4H-SiC (P63mc), substitutional ruthenium on the silicon site, 4H polytype, charge -1, spin 1/2, on the hexagonal site of Si, about Cs symmetry, nucleus: Si with 4 C at 1.87 to 1.90 Å, 3.09 Å from the atom with the most spin, mean of 2 alike by PBEsol on HSE06 geometries (remark: the isotropic part lacks core polarization) -> isotropic hyperfine constant a(²⁹Si) -9.26 MHz, anisotropic ²⁹Si hyperfine constant b (A∥ = a + 2b) -0.71 MHz